{"compound": "orthorhombic CoIr3Ru2", "space_group": "Amm2", "system": "+1% [100] uniaxial strain", "method": "PBEsol", "a [Å]": 4.301, "unit-cell parameter b [Å]": 2.688, "lattice parameter c [Å]": 13.84, "volumetric mass density [g/cc]": 17.39, "mean nearest-neighbour distance [Å]": 2.610, "shortest Ir–X distance (X in the first shell) [Å]": 2.580}
{"compound": "cubic InNiPtMg", "space_group": "F-43m", "system": "P = 4 GPa", "method": "r2SCAN", "a [Å]": 6.244, "volumetric mass density [g/cc]": 10.72, "mean nearest-neighbour distance [Å]": 2.704, "shortest In–X distance (X in the first shell) [Å]": 2.704, "maximum first-shell In–neighbour separation r_max [Å]": 2.704, "volume change [%]": -2.701}
{"compound": "Lu4CS3", "space_group": "Cmmm", "method": "r2SCAN", "a [Å]": 7.573, "unit-cell parameter b [Å]": 10.60, "lattice parameter c [Å]": 3.693, "volumetric mass density [g/cc]": 9.057, "mean nearest-neighbour distance [Å]": 2.546}
{"compound": "LiMnI4", "space_group": "P2/m", "method": "r2SCAN+rVV10", "a [Å]": 6.993, "unit-cell parameter b [Å]": 4.086, "lattice parameter c [Å]": 7.007, "volumetric mass density [g/cc]": 4.940, "mean nearest-neighbour distance [Å]": 2.787, "∠(a, c) of the conventional cell [degrees]": 107.0}
{"compound": "Au5Al", "space_group": "P4/mmm", "system": "+1.6% biaxial strain in the (001) plane", "method": "r2SCAN", "a [Å]": 3.540, "lattice parameter c [Å]": 8.348, "volumetric mass density [g/cc]": 16.06, "mean nearest-neighbour distance [Å]": 2.720, "shortest Au–X distance (X in the first shell) [Å]": 2.668, "maximum first-shell Au–neighbour separation r_max [Å]": 3.540}
{"compound": "tetragonal CuMnHf4", "space_group": "P4/mmm", "method": "PBEsol", "a [Å]": 3.154, "lattice parameter c [Å]": 10.68, "volumetric mass density [g/cc]": 13.02, "mean nearest-neighbour distance [Å]": 2.760, "shortest Cu–X distance (X in the first shell) [Å]": 2.812, "maximum first-shell Cu–neighbour separation r_max [Å]": 3.154}
{"compound": "rhombohedral ordered SnSi2.5Ge1.5C2", "space_group": "R3m", "method": "r2SCAN+rVV10", "a [Å]": 3.196, "lattice parameter c [Å]": 78.48, "volumetric mass density [g/cc]": 4.620, "mean nearest-neighbour distance [Å]": 2.099, "shortest Si–X distance (X in the first shell) [Å]": 1.799, "maximum first-shell Si–neighbour separation r_max [Å]": 2.481}
{"compound": "monoclinic SnAl2ZnN4", "space_group": "Pm", "system": "Pm-ordered, unlike-pair fraction 46%", "method": "HSE06", "a [Å]": 5.266, "unit-cell parameter b [Å]": 3.236, "lattice parameter c [Å]": 5.583, "volumetric mass density [g/cc]": 5.133, "mean nearest-neighbour distance [Å]": 1.917}
{"compound": "tetragonal Al3N2As", "space_group": "I-4m2", "system": "-0.75% (001) biaxial strain", "method": "r2SCAN", "a [Å]": 3.407, "lattice parameter c [Å]": 14.07, "volumetric mass density [g/cc]": 3.737, "mean nearest-neighbour distance [Å]": 2.017, "shortest As–X distance (X in the first shell) [Å]": 2.335, "maximum first-shell As–neighbour separation r_max [Å]": 2.335}
{"compound": "InGa4As4Sb", "space_group": "Cm", "method": "r2SCAN", "a [Å]": 13.73, "unit-cell parameter b [Å]": 4.137, "lattice parameter c [Å]": 10.14, "volumetric mass density [g/cc]": 5.407, "mean nearest-neighbour distance [Å]": 2.488, "∠(a, c) of the conventional cell [degrees]": 119.6}
{"compound": "tetragonal Au2Pd9Cr", "space_group": "I4/mmm", "method": "r2SCAN", "a [Å]": 5.575, "lattice parameter c [Å]": 23.70, "volumetric mass density [g/cc]": 12.66, "mean nearest-neighbour distance [Å]": 2.759}
{"compound": "tetragonal NiAu6Nb", "space_group": "P4/mmm", "method": "r2SCAN", "remark": "doubtful: two programs disagree under PBEsol", "a [Å]": 4.090, "lattice parameter c [Å]": 8.029}
{"compound": "rhombohedral Pd6Ba2GeAs", "space_group": "R-3m", "method": "r2SCAN", "a [Å]": 6.709, "lattice parameter c [Å]": 16.75, "volumetric mass density [g/cc]": 8.092, "mean nearest-neighbour distance [Å]": 2.618}
{"compound": "In4N2AsSb", "space_group": "P3m1", "method": "PBEsol", "a [Å]": 3.936, "lattice parameter c [Å]": 13.39, "volumetric mass density [g/cc]": 6.323, "mean nearest-neighbour distance [Å]": 2.338}
{"compound": "Ga4Al4Te3SeS4", "space_group": "P3m1", "system": "-1.5% uniaxial strain along [11-20]", "method": "HSE06+D3", "a [Å]": 7.575, "lattice parameter c [Å]": 8.364, "volumetric mass density [g/cc]": 3.941, "mean nearest-neighbour distance [Å]": 2.428, "shortest Te–X distance (X in the first shell) [Å]": 2.588, "maximum first-shell Te–neighbour separation r_max [Å]": 2.609}
{"compound": "Ta3NbCo8Ga4", "space_group": "Pm-3m", "system": "spins ferromagnetic", "method": "PBEsol", "a [Å]": 5.877, "volumetric mass density [g/cc]": 11.34, "mean nearest-neighbour distance [Å]": 2.542}
{"compound": "monoclinic AlIn2F6", "space_group": "C2/m", "method": "PBEsol", "a [Å]": 7.855, "unit-cell parameter b [Å]": 7.218, "lattice parameter c [Å]": 4.800, "volumetric mass density [g/cc]": 4.918, "mean nearest-neighbour distance [Å]": 1.882, "∠(a, c) of the conventional cell [degrees]": 113.1}
{"compound": "monoclinic Co2Zr2Sc3", "space_group": "C2/m", "method": "r2SCAN", "a [Å]": 11.04, "unit-cell parameter b [Å]": 3.262, "lattice parameter c [Å]": 8.311, "volumetric mass density [g/cc]": 5.286, "mean nearest-neighbour distance [Å]": 2.547, "∠(a, c) of the conventional cell [degrees]": 114.0}
{"compound": "rhombohedral W2Ba3O9", "space_group": "R-3m", "system": "P = 1.5 GPa", "method": "HSE06", "a [Å]": 5.711, "lattice parameter c [Å]": 20.81, "volumetric mass density [g/cc]": 7.827, "mean nearest-neighbour distance [Å]": 2.083, "shortest Ba–X distance (X in the first shell) [Å]": 2.773, "maximum first-shell Ba–neighbour separation r_max [Å]": 3.019}
{"compound": "tetragonal ordered SrZn2Ge0.5Si1.5", "space_group": "P-4m2", "method": "r2SCAN", "a [Å]": 4.300, "lattice parameter c [Å]": 10.49, "volumetric mass density [g/cc]": 5.079, "mean nearest-neighbour distance [Å]": 2.659, "shortest Ge–X distance (X in the first shell) [Å]": 2.575, "maximum first-shell Ge–neighbour separation r_max [Å]": 2.575}
{"compound": "trigonal ordered Sr0.25Ca0.75Au", "space_group": "P3m1", "method": "r2SCAN", "a [Å]": 4.700, "lattice parameter c [Å]": 12.78, "volumetric mass density [g/cc]": 6.764, "mean nearest-neighbour distance [Å]": 2.930}
{"compound": "trigonal ordered In0.125Ga0.875Se0.875S0.125", "space_group": "P3m1", "system": "P = 4.5 GPa", "method": "r2SCAN+D3(BJ)", "a [Å]": 3.678, "lattice parameter c [Å]": 30.45, "volumetric mass density [g/cc]": 5.529, "mean nearest-neighbour distance [Å]": 2.418, "shortest Ga–X distance (X in the first shell) [Å]": 2.343, "maximum first-shell Ga–neighbour separation r_max [Å]": 2.556}
{"compound": "Sn3PtS6Se2", "space_group": "P3m1", "method": "r2SCAN+D3(BJ)", "a [Å]": 3.669, "lattice parameter c [Å]": 23.48, "volumetric mass density [g/cc]": 5.470, "mean nearest-neighbour distance [Å]": 2.549}
{"compound": "monoclinic Ni4InCo", "space_group": "Pm", "method": "PBEsol", "a [Å]": 4.318, "unit-cell parameter b [Å]": 2.668, "lattice parameter c [Å]": 6.213, "volumetric mass density [g/cc]": 9.490, "mean nearest-neighbour distance [Å]": 2.447, "∠(a, c) of the conventional cell [degrees]": 92.91}
{"compound": "tetragonal InHfSc", "space_group": "P4/nmm", "method": "r2SCAN", "a [Å]": 4.249, "lattice parameter c [Å]": 7.835, "volumetric mass density [g/cc]": 7.943, "mean nearest-neighbour distance [Å]": 3.023}
{"compound": "CuPtCo2O4", "space_group": "P2/c", "method": "r2SCAN", "a [Å]": 6.073, "unit-cell parameter b [Å]": 5.634, "lattice parameter c [Å]": 4.880, "volumetric mass density [g/cc]": 9.090, "mean nearest-neighbour distance [Å]": 1.906, "∠(a, c) of the conventional cell [degrees]": 105.5}
{"compound": "trigonal ordered W0.5Mo0.5Se0.25Te1.75", "space_group": "P3m1", "system": "-1% [1-100] uniaxial strain", "method": "r2SCAN+rVV10", "a [Å]": 3.491, "lattice parameter c [Å]": 28.23, "volumetric mass density [g/cc]": 8.488, "mean nearest-neighbour distance [Å]": 2.688, "shortest Se–X distance (X in the first shell) [Å]": 2.562, "maximum first-shell Se–neighbour separation r_max [Å]": 2.570}
{"compound": "MnPtNiAl", "space_group": "F-43m", "system": "at 4 GPa", "method": "PBEsol", "a [Å]": 5.901, "volumetric mass density [g/cc]": 10.85, "mean nearest-neighbour distance [Å]": 2.555, "mean Al-site bond distance (CN = 8) [Å]": 2.555}
{"compound": "tetragonal Cu2Ag2Ir3", "space_group": "I4mm", "method": "r2SCAN", "a [Å]": 2.726, "lattice parameter c [Å]": 27.12, "volumetric mass density [g/cc]": 15.15, "mean nearest-neighbour distance [Å]": 2.652}
{"compound": "orthorhombic RuNb11", "space_group": "Immm", "system": "-1.5% [010] uniaxial strain", "method": "r2SCAN", "a [Å]": 4.686, "unit-cell parameter b [Å]": 6.457, "lattice parameter c [Å]": 13.81, "volumetric mass density [g/cc]": 8.923, "mean nearest-neighbour distance [Å]": 2.785, "shortest Nb–X distance (X in the first shell) [Å]": 2.765}
{"compound": "triclinic PbAg2CaSSe3", "space_group": "P1", "system": "P = 1.5 GPa", "method": "PBEsol", "a [Å]": 5.844, "unit-cell parameter b [Å]": 6.157, "lattice parameter c [Å]": 6.155, "volumetric mass density [g/cc]": 6.471, "mean nearest-neighbour distance [Å]": 2.570, "shortest Se–X distance (X in the first shell) [Å]": 2.530}
{"compound": "monoclinic Sn2Ti3N5", "space_group": "C2/m", "method": "r2SCAN", "a [Å]": 12.27, "unit-cell parameter b [Å]": 3.095, "lattice parameter c [Å]": 7.774, "volumetric mass density [g/cc]": 5.992, "mean nearest-neighbour distance [Å]": 2.022, "∠(a, c) of the conventional cell [degrees]": 122.1}